First-principles data

NbN (niobium nitride) [P-6m2, hexagonal], vacancy-mediated migration of copper, on Nb's site, paired with a vacancy of Nb
functional: r2SCAN
remark: not checked against measurements; activation energies built on it missed their lab check
barrier to migration parallel to the (001) plane: 2.24 eV
upper bound on the barrier to 3D long-range migration, E_m: 3.74 eV
peak energy of the highest impurity–vacancy exchange step, measured from the most strongly bound impurity–vacancy pair: 0.82 eV

ZrN (zirconium nitride) [Fm-3m, cubic], silicon diffusing interstitially
functional: PBEsol on r²SCAN geometries
remark: not checked against measurements; a lower path may be missing
barrier to long-range 3D migration: 2.80 eV
highest saddle-point energy along the Si diffusion path relative to bulk Si: 9.98 eV
activation energy for migration as a true interstitial, with no stop on a host atom's site: 1.49 eV

monoclinic gallium oxide, hydrogen diffusing interstitially, path: the lowest for long-range travel along one line, charge +1
functional: HSE06
remark: not checked against measurements
migration energy ΔE_m: 0.38 eV
volume of migration, defined as +∂E_m/∂p: -2.8 Å^3
∂E_m/∂ε_biax in the (001) plane, tensile strain positive: 28 meV/%
change in migration barrier per unit tensile strain, uniaxial stress along [100]: 17 meV/%

alpha-Al2O3 [R-3c], F migration by the vacancy mechanism, path: the lowest for long-range travel, on O's site, paired with a vacancy of O, charge +1
functional: r2SCAN
remark: a doubtful electronic state; not checked against measurements
migration energy ΔE_m: 4.55 eV